| Formula | Symmetry | System | Method | Remark | Result |
|---|---|---|---|---|---|
| HfNbSe2Te2 | P-3m1 | - | SCAN+rVV10 | - | atomic volume 26 Å³/atom |
| LaGaOSe2 | Pbcm | - | PBEsol | - | mean electronic dielectric constant ε∞ 8.591; long-wavelength refractive index n∞ averaged over polarisation directions 2.931 |
| Ga2LuAlS6 | R3 | - | r2SCAN | - | computed band gap 1.6 eV |
| In3AlN3Sb | P3m1 | on the lattice of In3AlN3As | WC | - | density of states within about 0.2 eV of the Fermi energy 0.108 states/eV per atom |
| WSe2 | P63mc | - | LDA (VWN) | doubtful: it includes the strain energy of another functional's geometry | ΔE relative to 2H 6.71 meV atom⁻¹ |
| MoRu2RhAl2 | P4mm | - | WC | - | formation energy from the elements -0.5 eV/atom |
| SnSi7 | Pmm2 | at 1 GPa | LAK | - | atomic volume 22 Å³/atom |
| Mg2NH | R-3m | - | LDA | without LO-TO splitting | top zone-centre optical mode 837 1/cm |
| Co4Rh | I4/m | +1% biaxial strain in the (001) plane | PBEsol+DMFT | - | largest lasting magnetic moment of any d shell in the paramagnetic regime 0.876 μ_B; largest unscreened (instantaneous) d-shell local moment 1.677 μ_B; QP mass enhancement 2.381 |
| LiNbO3-type ZnGeO3 | R3c | - | SCAN0 | - | computed band gap 4.8 eV |
| Pb2Si3 | R-3m | - | PET-OMAD-S (machine-learned potential) | metallic, and in good metals electrons carry most of the heat; the lattice part leaves out scattering by electrons, so may be too high | lowest zone-centre optic mode frequency (negative when imaginary) 22.86 1/cm; direction-averaged lattice contribution to the thermal conductivity at room temperature 10.59 W/(m K); κL (⊥ c, 300 K) 12.75 W/(m K); phonon thermal conductivity along the c-axis at room temperature 6.252 W/(m K); isotropic average of the lattice thermal conductivity tensor at room temperature in the absence of isotopic disorder 10.71 W/(m K) |
| LaCu2InO4 | P-3m1 | - | HSE06 | without LO-TO splitting | top zone-centre optical mode 709 1/cm |